Computed values

the (001)-oriented silicon surface with 4 N and 2 H as extra atoms (structure no. 738584) was studied in PBEsol, where its energy change from the start equals -0.58 eV.
Ni$_{3}$OsIr$_{2}$Pt$_{2}$ (space group No. 123) was studied in r2SCAN meta-GGA, where its cell volume per atom equals 13.2 Å³/atom.
Within r2SCAN meta-GGA, the (110) surface of Y2NiCu (space group Fm-3m) (no spin) is found to have a surface energy per unit area of 1.13 J/m².
Y$_{3}$Co$_{2}$ (space group No. 58) was studied in r²SCAN+rVV10, where its ρ equals 5.59 g cm⁻³, its energy above the convex hull of competing phases equals 52 meV atom⁻¹, its cohesive energy equals 4.63 eV atom⁻¹ and its electronic density of states at the Fermi level N(E$_{F}$) equals 0.76 per eV per atom. Experimentally, it has a density of 5.58 g/cm³ (single crystal, X-ray density, X-ray diffraction).
KSbF$_{6}$ (space group No. 148) was studied in DFT-LDA, where its cell volume per atom equals 13.5 Å³/atom.
CaRh2Si2 (space group I4/mmm) was studied in r2SCAN meta-GGA, where its magnetic moment per atom equals 0.00 μB per atom.
Within r2SCAN meta-GGA, Pr$_{5}$Pt$_{3}$ (space group No. 193) (remark: 4f levels left out) is found to have a calculated electronic band gap of 0.00 eV.
Within r2SCAN meta-GGA, PrOs$_{4}$B$_{4}$ (space group No. 86) is found to have a cell volume per atom of 12.8 Å³/atom.
Within DFT (PBEsol), Zn on H-terminated 2-atomic-layer Si on GaP(110) is found to have a log₁₀ D(E$_{midgap}$) of 13.26 per eV and cm² and an interfacial work of separation of 0.232 J/m².
Within r2SCAN meta-GGA, SrNpN$_{2}$ (space group No. 166) is found to have a ρ of 8.85 g cm⁻³, an energy above the convex hull of competing phases of -49 meV atom⁻¹, a cohesive energy of 5.32 eV atom⁻¹ and an electronic density of states at the Fermi level N(E$_{F}$) of 0.33 per eV per atom.
K3GaO3 (space group C2/m) was studied in HSE06 hybrid DFT, where its calculated smallest direct gap equals 4.33 eV.
BiZnO$_{2}$Cl (space group No. 11) was studied in r²SCAN+rVV10, averaged at 300 K, where its mean hole effective mass m$_{h}$* equals 1.73 m_e.